Cu2GaBS4 (I-4, #82) was studied in GGA-PBE, where its electron effective mass m* equals 0.23 m_0.
Within GGA-PBEsol, CSiO4 (P-6m2, #187) is found to have an electron effective mass m* of 0.67 m_0.
Within r²SCAN, ordered YTa0.5Nb0.5O4 (C2, #5) is found to have an electron effective mass m* of 3.25 m_0.
scandium orthotantalate (P-4m2, #115) (at a pressure of 10 GPa) was studied in LDA (VWN), where its electron effective mass m* equals 0.60 m_0.